formula	space group	functional	heat of formation [eV/atom]
VNb5N6	P-62m	HSE06	-1.2